Computed values

gas-phase dissociation Ta(NEt)F3 → TaF3 + NEt / B2GP-PLYP-D3(BJ)//ωB97X-D3(BJ) (remark: not checked against measurements) / bond dissociation energy at 0 K 6.03 eV
gas-phase dissociation SiH2MeCl → SiHMeCl + H / ωB97M-V//ωB97X-D3(BJ) (remark: not checked against measurements) / bond dissociation energy at 0 K 3.96 eV
a free-standing (111) film of 5 cation layers cut from polar orthorhombic (Pca21) Hf0.5Zr0.5O2, polar axis c, Hf and Zr in alternate planes, with 1 × (O replaced by N on the positive face and H⁺ added on the negative face) per 45 Å² cell / one-shot HSE06 on r2SCAN+rVV10 orbitals and geometries (remark: not checked against measurements; sensitive to the arrangement of H; the k-mesh can miss a band edge) / ionisation energy (polarization's positive face) 7.25 eV / ionisation energy (polarization's negative face) 6.54 eV / electron affinity (polarization's positive face) 2.13 eV / electron affinity (polarization's negative face) 1.41 eV / computed band gap (counting any surface states) 5.13 eV
the gas-phase dissociative electron attachment e⁻ + HfCl(OH)3 → Hf(OH)3 + Cl⁻ / r2SCAN-D4//ωB97X-D3(BJ) (remark: not checked against measurements) / thermochemical threshold energy at 0 K 1.79 eV
a 3-atom Al cluster on α-cristobalite SiO2(101) with 4.9 single silanols per nm², lowest form found, unreacted with the surface / rev-vdW-DF2 (remark: the same calculation in r2SCAN+rVV10 missed its lab check; rests on an intact structure that is metastable against reacting with the surface) / binding energy per atom against isolated adatoms (positive if bound) 0.89 eV / energy to detach one atom as an isolated adatom 1.74 eV / energy per atom relative to the bulk metal 1.76 eV / binding energy per atom against free atoms (positive if bound) 1.59 eV
the gas-phase ligand exchange TaF5 + SiCl4 → TaClF4 + SiCl3F / ωB97X-D3(BJ) / reaction entropy at 298 K and 1 bar 19.1 J/(mol K) / zero-point contribution to the reaction enthalpy 1.0 kJ/mol
reaction Ir(MeCp)(chd)* + O* → Ir(chd)* + cyclo[C(CH3)(O)CHCHCHCH]* on Ir(211), chd: 1,3-cyclohexadiene / RPBE//rev-vdW-DF2 (remark: the saddle is only one stage's, and another may be higher; a much lower path may exist; DFT didn't follow the whole path) / activation barrier from the separately adsorbed reactants 3.30 eV
gas-phase reaction GeMe3I → GeMe2I + Me / a collision-limit estimate on r2SCAN-D4//PBE0-D3(BJ) (remark: not checked against measurements) / log10 of an upper bound on the high-pressure rate constant in s⁻¹ (200 °C) -14.1 / log10 of an upper bound on the high-pressure rate constant in s⁻¹ (300 °C) -8.4 / log10 of an upper bound on the high-pressure rate constant in s⁻¹ (400 °C) -4.3
an isolated pair of neutral Ar and Xe atoms, lowest electronic state found / scalar-relativistic r2SCAN / highest occupied orbital energy (1.2 Å apart) -2.68 eV / highest occupied orbital energy (1.3 Å apart) -2.10 eV / highest occupied orbital energy (1.4 Å apart) -2.86 eV / highest occupied orbital energy (1.5 Å apart) -2.85 eV / highest occupied orbital energy (1.6 Å apart) -2.79 eV / highest occupied orbital energy (1.8 Å apart) -3.12 eV
O_i defect in amorphous In-Ga-Zn oxide, cation ratio In:Ga:Zn = 2:3:1, at a site where it rests at charge 0 as a peroxide ion, with O bonded to In at 2.16 Å, In at 2.26 Å, and O bonded to In at 2.16 Å, In at 2.24 Å / DD-PBE0 (remark: a learned potential made the glass; not checked against measurements, and a related check on crystals missed; a single hole may be bound too weakly; one site in one model) / effective correlation energy U -0.26 eV
monolayer of In2Se3 based on the α-In2Se3 structure, at -1% biaxial strain, in a form that is polar, but stacked as AbBaC, on the polar form's lattice / PBEsol (remark: not checked against measurements) / energy relative to the polar form 10.93 meV per 5-atom cell
Mo (space group Im-3m, No. 229), Pt solute substituting for Mo at the edge dislocation with Burgers vector 1/2⟨111⟩, Burgers vector 1/2⟨111⟩, line along ⟨112⟩, glide plane (110), one defect per 7.7 Å of line / r2SCAN on PBEsol geometries (remark: this method missed its lab check in other metals) / binding energy to the dislocation (positive if they attract) 1.11 eV
HfI4 on clean Co(0001), coverage 1.19 per nm², intact / vdW-DF2 (remark: the same calculation in r2SCAN+rVV10 missed its lab check) / adsorption energy (negative if bound) -1.85 eV
Al,Si-codoped polar orthorhombic (Pca2_1) Hf0.5Zr0.5O2 with Al on 6.25% and Si on 3.12% of the cation sites and compensating vacancies on 1.56% of the O sites, stress-free, one quasi-random Zr15Hf14Al2SiO63 cell, single domain, axis 1 the long one and 3 along the polarization as counted from fluorite / r2SCAN+rVV10 (remark: not checked against measurements; the polar phase is strongly distorted) / piezoelectric constant d33,f of a clamped film (along c) -4.53 pm/V
F⁺ fragment ion production via e⁻ + BiF2 → BiF + F⁺ + 2e⁻ in the gas phase / CCSD(T)//ωB97X-D3(BJ) (remark: not checked against measurements) / thermochemical threshold energy at 0 K 21.11 eV
OH⁻ formation from ZnH(OH) by gas-phase DEA with loss of neutral ZnH / CCSD(T)//ωB97X-D3(BJ) (remark: not checked against measurements) / thermochemical threshold energy at 0 K 2.71 eV
thermal ALD of TaSi2 on Si-terminated TaSi2(10-12) from TaBr5, then SiH4, then H2, doses: 10 Pa for 2 s then 100 Pa for 10 s then 100 Pa for 10 s, with 5 s purges / a mean-field microkinetic model on r2SCAN+rVV10//rev-vdW-DF2 (worse than guessing on published processes) (remark: this model missed its lab check; some by-products' volatility is assumed; saturation is unsure, as dense layers rebuild the surface; the window has gaps; a dose's limit may be the assumed depth at some temperatures) / lowest temperature of the ALD window (scanned from 50 to 400 °C) 250 °C / highest temperature of the ALD window (scanned from 50 to 400 °C) 400 °C
amorphous form of Ga2O3, Ga atom (bonded to 5 O; 3.67 Å from the defect) at an O vacancy (charge 0; the missing O was bonded to 3 Ga; nearest metals Ga at 1.6 Å, Ga at 1.6 Å, Ga at 1.9 Å, Ga at 3.4 Å and Ga at 3.5 Å) / HSE06 on r2SCAN geometries (remark: such values missed their lab check; a learned potential made the glass) / quadrupole coupling C_Q of ⁷¹Ga -15.7 MHz
Cu3Al (space group Pmmn), 0.2 at.% excess Al, with the a axis shorter than b / RPBE + transition-state theory with r2SCAN vibrations (remark: the same calculation in r2SCAN missed its lab check on diffusion in compounds; leaves out a mechanism that could be faster; a lower path may exist) / Arrhenius activation energy at 300 °C of the net-transport (not tracer) diffusivity of whole formula units (along a) 1.56 eV / log10 of the net-transport (not tracer) diffusivity of whole formula units in cm²/s at 100 °C (along a) -23.9 / log10 of the net-transport (not tracer) diffusivity of whole formula units in cm²/s at 300 °C (along a) -16.9 / log10 of the net-transport (not tracer) diffusivity of whole formula units in cm²/s at 400 °C (along a) -14.7
β-Si3N4(0001) with 6.0 NH2/nm² and 6.0 NH/nm², band of the antisymmetric Si-N stretch of N bonded to Hf and two Si (one mode per cell) at the reacting site after the step N-H* + Hf(OMe)4 → N-Hf(OMe)3* + MeOH, 1.5 nm² cell / r2SCAN+rVV10 (remark: not checked against measurements; the product may have lower forms) / infrared intensity (per cell, field normal to the surface) 52 km/mol
Br⁻ formation from gaseous CF2Br by electron-induced ion-pair dissociation, leaving CF2⁺ / r2SCAN-D4//ωB97X-D3(BJ) (remark: not checked against measurements) / thermochemical threshold energy at 0 K 9.52 eV
shorted parallel-plate capacitor made of (0001)-oriented WZ Al0.67Sc0.33N and (111)-oriented, titanium-terminated TiN electrodes, 8 cation planes thick, ordered alloy with zigzag chains of the rarer cation, rock-salt TiN strained to fit the film, abrupt single-domain model, with 1/3 N removed for each outermost cation at its top interface, at the top electrode / RPBE on r2SCAN+rVV10 geometries (remark: the same calculation in r2SCAN+rVV10 missed its lab check; the electrode is strained by up to 5.6%; includes any change in the interface's bonding) / change in the electron barrier on polarization switching (pointing away from the electrode minus toward it) -0.15 eV
Ge dangling bond back-bonded to three Ge atoms near the GeO2/Ge(001) interface, 0.9 Å into the Ge from interface 1, total charge +1, reaction: Ge-H + H in a bond of the channel → bare Ge + H2 / HSE06 (remark: one path at one site in one model; an end point may not be fully relaxed; the reactants have a lower arrangement; not checked against measurements) / energy of the initial state relative to the neutral dangling bond alone, H2 in the gas and a hole at the valence edge of Ge 0.29 eV
the gas-phase ion-pair formation e⁻ + MoSCl4 → MoSCl3⁺ + Cl⁻ + e⁻ / B2GP-PLYP-D3(BJ)//ωB97X-D3(BJ) (remark: not checked against measurements) / thermochemical threshold energy at 0 K 6.81 eV
the product complex of the gas-phase protolysis RuOF4 + N2H4 → RuO(NH2NH)F3 + HF, singlet / ωB97X-D3(BJ) (remark: spin-contaminated) / Ru-F distance (bond that the reaction breaks) 3.53 Å / Ru-F Mayer bond order (bond that the reaction breaks) 0.00 / H-N distance (bond that the reaction breaks) 2.60 Å / H-N Mayer bond order (bond that the reaction breaks) 0.00 / Ru-N distance (bond that the reaction forms) 1.95 Å / Ru-N Mayer bond order (bond that the reaction forms) 0.75
GaAs (space group P63mc, No. 186), extrinsic (extra-plane) stacking fault on (0001) / PBEsol on r2SCAN geometries (remark: not checked against measurements) / fault energy -77.1 mJ/m²
argutite (GeO2), vacancy on the germanium sublattice, charge -4, atom: Ge with 6 O at 1.76 to 2.00 Å, 2.7 Å from the defect / PBEsol ΔSCF on r2SCAN geometries (remark: such values missed their lab check) / core-level Ge 2p binding-energy shift (relative to the perfect crystal) -1.78 eV
reaction [Mg(H2O)6]²⁺ + C6H5O7³⁻ ⇌ [Mg(C6H5O7)(H2O)3]⁻ + 3 H2O in aqueous solution, ligand, in any protonation state: citrate / PBE0-D3(BJ)/SMD//B3LYP-D4 with 12 explicit outer waters (remark: the same calculation in ωB97M-V/SMD missed its lab check; the method's mean absolute error on like measurements is 2.2 log units) / log10 of the binding constant at 25 °C 13.7
amorphous In-Ga oxide (In:Ga = 1:5), O vacancy holding one H (charge 0; as H on metal; the missing O was bonded to 1 In and 2 Ga; nearest metals Ga at 1.8 Å, Ga at 2.0 Å, In at 2.1 Å, Ga at 3.6 Å and Ga at 3.6 Å) / r2SCAN (remark: not checked against measurements; a learned potential made the glass; it may ionize in a larger cell; this form is never the stable one in HSE06) / standard deviation of the whole ESR pattern from In, Ga and H hyperfine splittings 152.8 mT / standard deviation of the whole ESR pattern from In, Ga and H hyperfine splittings (without the nucleus that adds most) 28.8 mT / participation ratio of the spin (as a share of a cell of about 180 atoms) 0.023
aqueous conversion of [Cu(C2H4NO2)(H2O)3]⁺ (square pyramidal, doublet, ligand bound by 1 O on N and 1 carbonyl O, protonated at amide N) to [Cu(C2H4NO2)(H2O)4]⁺ (octahedral, doublet, ligand bound by 1 O on N and 1 carbonyl O, protonated at amide N), balanced by liquid water; ligand, in any protonation state: acetohydroxamate / ωB97M-V/SMD//B3LYP-D4 with no outer waters (remark: not checked against measurements) / standard Gibbs energy change at 25 °C 5.8 kJ/mol
surface-bound CHCHCCH on (10-11)-oriented hexagonal MoSi2 with silicon termination / rev-vdW-DF2 / net Bader charge on the adsorbate -2.81 e / work function change on adsorption (one adsorbate per 1.07 nm²) -0.62 eV / highest harmonic wavenumber of the adsorbate 3021 cm-1
the gas-phase ion-pair formation e⁻ + ZnEt2(NH3) → ZnEt(NH3)⁺ + C2H5⁻ + e⁻ / r2SCAN-D4//ωB97X-D3(BJ) (remark: not checked against measurements) / thermochemical threshold energy at 0 K 8.07 eV